[PET-OMAD-S (machine-learned potential)] NbRu2Al [Fm-3m]: bulk modulus = 230 GPa
[GGA-PBEsol] CsCl-type TiRu: Poisson's ratio (Hill average) = 0.290, longitudinal speed of sound in a polycrystal = 6.651 km/s, transverse speed of sound in a polycrystal = 3.620 km/s, elastic Debye temperature = 497.5 K
[GGA-PBEsol] rock-salt SrTe [Fm-3m]: shear modulus (Hill average) = 21.91 GPa, Young's modulus (Hill average) = 54.57 GPa, elastic constant C11 = 86.50 GPa, elastic constant C12 = 10.36 GPa, elastic constant C44 = 14.87 GPa
[r²SCAN] NaSrSb [P-62m] (remark: doubtful: it includes the strain energy of another functional's geometry): formation energy = -1.03 eV per atom
[rSCAN] rock-salt NaI: calculated band gap = 4.35 eV; vs measured: band gap 5.8 eV
[MACE-MPA-0 (machine-learned potential)] ZrTaSi [Ima2]: bulk modulus = 161 GPa
[GGA-PBEsol] Mg₃S₂ [R32]: volume = 20.7 Å³ per atom
[GGA-PBEsol] CdO [Fm-3m]: lattice constant a = 4.707 Å, density = 8.178 g/cm³, mean distance to the nearest neighbour = 2.354 Å, shortest distance from Cd to its first shell of neighbours = 2.354 Å, longest distance from Cd to its first shell of neighbours = 2.354 Å; vs measured: a = 4.695 Å (298 K), density 8150 kg/m³ (cubic, 298 K)
[PET-OMAD-S (machine-learned potential)] Cu3Au-type PtCu₃, at 4.5 GPa (remark: without LO-TO splitting): highest zone-center phonon = 247 cm⁻¹
[PET-MAD-S 1.6 (machine-learned potential)] VNbCN [P3m1] (remark: without LO-TO splitting): highest zone-center phonon = 711 cm⁻¹
[r²SCAN] D022 TiAl₃ [I4/mmm], +1.5% biaxial strain in the (001) plane: resistivity times mean free path, ρλ (in the basal plane) = 14.09 10⁻¹⁶ Ω m², resistivity times mean free path, ρλ (along c) = 14.61 10⁻¹⁶ Ω m², energy relative to the unstrained cell = 6.075 meV/atom, mean in-plane stress, positive in tension = 3.945 GPa
[GGA-PBEsol] AuNi₂Si [Fm-3m] (remark: without LO-TO splitting): highest zone-center phonon = 226 cm⁻¹